Calculated properties

monoclinic Bi₃RhTe in P2₁/m, #11 by r2SCAN+rVV10 => states at the Fermi level 0.51 per eV per atom
monoclinic C₇H₇IN₂O in C2/c, #15 by r2SCAN+rVV10 => electrons per atom (filled shells, N 2p) 3.7, band centre from the valence band top (filled shells, N 2p) -5.07 eV, electrons per atom (filled shells, I 5p) 4.9, band centre from the valence band top (filled shells, I 5p) -1.45 eV
orthorhombic Ag₃LiCl₆ in Cmmm, #65 by r²SCAN => permittivity at 633 nm (ε1) 1.1, permittivity at 633 nm (ε2) 2.6
TiNi8 in I4/mmm by r²SCAN => volume 11 Å³/atom
orthorhombic Ga₃La₃Si in Imm2, #44 by r²SCAN => elastic constant (C11) 128 GPa, elastic constant (C12) 31.4 GPa, elastic constant (C13) 24.1 GPa, elastic constant (C22) 98.5 GPa, elastic constant (C23) 38.1 GPa, elastic constant (C33) 128 GPa
tetragonal InCd₂CuS₄ in I4̄2m, #121 by r²SCAN => distance to the next valence band 0.00 eV
tetragonal V₂BaP₂ in I4/mmm, #139 by r²SCAN => states at the Fermi level 0.099 per eV per atom
WMoSeS3 in P3m1 by r2SCAN+rVV10 => calculated band gap 0.8 eV
Y4SiPS2 in P2/m by r²SCAN => plasma frequency 3.89 eV, rms Fermi velocity 7.81 ×10⁵ m/s, resistivity times mean free path 25.4 ×10⁻¹⁶ Ω m², lowest plasma frequency 3.81 eV, highest plasma frequency 3.96 eV, resistivity times mean free path along best axis 24.7 ×10⁻¹⁶ Ω m²
monoclinic Y₆SbTe₅ in C2/m, #12 by r2SCAN+rVV10 => reflectance (450 nm) 21 %, reflectance (550 nm) 13 %, reflectance (633 nm) 20 %, reflectance (650 nm) 24 %
hexagonal Bi₂K₄RbCs in P6̄m2, #187 by r2SCAN+rVV10 => field gradient Vzz (Cs) 15.1 ×10²¹ V/m², field gradient's asymmetry (Cs) 0.00, quadrupole coupling size (Cs) 1.26 MHz, highest NQR line (Cs) 0.269 MHz, field gradient Vzz (Rb) 7.74 ×10²¹ V/m², field gradient's asymmetry (Rb) 0.00
monoclinic ordered RuSb₁.₅P₀.₅ in Pm, #6 by r2SCAN shifted to the HSE06 gap => calculated onset above band gap 0.64 eV, onset of direct absorption at 10 per μm 1.34 eV, direct absorption at 589 nm 23 per μm, efficiency of an ideal solar cell 0.5 μm thick by direct absorption 5.2 %